polar orthorhombic (Pca21) Hf0.5Zr0.5O2 with Sc on 6.25% of the cation sites and compensating vacancies on 1.56% of the O sites, (001) film at -1% biaxial strain, one quasi-random Hf15Zr15Sc2O63 cell, single domain, axis 1 the long one and 3 along the polarization as counted from fluorite by PBEsol (remark: not checked against measurements) -> clamped-film piezoelectric coefficient d33,f along the film normal -2.44 pm/V